LAK run on trigonal C2SiTa (#156), P3m1 order with 12% unlike pairs (remark: doubtful: it includes the strain energy of another functional's geometry) finished: energy relative to the P3m1 order with 25% unlike pairs = -37.45 meV/atom
PBE run on trigonal In2PSb (#156), P3m1 order with 12% unlike pairs finished: energy relative to the P3m1 order with 25% unlike pairs = -1.337 meV/atom
PBE+D3 run on SnSiC2 (P63mc), P3m1 order with 50% unlike pairs (remark: doubtful: it includes the strain energy of another functional's geometry) finished: energy relative to the P3m1 order with 25% unlike pairs = -9.365 meV/atom
GFN1-xTB (tight binding) run on InGaN2 (P3m1), P3m1 order with 50% unlike pairs finished: energy relative to the P3m1 order with 25% unlike pairs = -5.242 meV/atom
r2SCAN run on hexagonal CdS2Zn (#186), P3m1 order with 50% unlike pairs finished: energy relative to the P3m1 order with 25% unlike pairs = 0.247 meV/atom
PET-MAD-S 1.6+D3(BJ) (machine-learned potential) run on trigonal HfSSe (#164), P-3m1 order with 12% unlike pairs finished: energy relative to the P3m1 order with 25% unlike pairs = -0.348 meV/atom
GFN1-xTB (tight binding) run on trigonal Al5As8Ga3 (#156), P3m1 order with 38% unlike pairs finished: energy relative to the P3m1 order with 25% unlike pairs = -5.934 meV/atom
LAK run on trigonal C2GeSi (#156), P3m1 order with 38% unlike pairs (remark: doubtful: it includes the strain energy of another functional's geometry) finished: energy relative to the P3m1 order with 25% unlike pairs = -4.290 meV/atom
LDA run on trigonal InN2Sc (#156), P3m1 order with 12% unlike pairs finished: energy relative to the P3m1 order with 25% unlike pairs = -19.99 meV/atom
PET-OMAD-S (machine-learned potential) run on trigonal AlGaN2 (#156), P3m1 order with 50% unlike pairs finished: energy relative to the P3m1 order with 25% unlike pairs = 0.064 meV/atom
PET-OMat-S (machine-learned potential) run on trigonal Pt4S3Se5 (#156), P3m1 order with 12% unlike pairs (remark: doubtful: it includes the strain energy of another functional's geometry) finished: energy relative to the P3m1 order with 25% unlike pairs = 0.503 meV/atom
PET-OMAD-S (machine-learned potential) run on MgZnO2 (P3m1), P3m1 order with 50% unlike pairs finished: energy relative to the P3m1 order with 25% unlike pairs = -3.795 meV/atom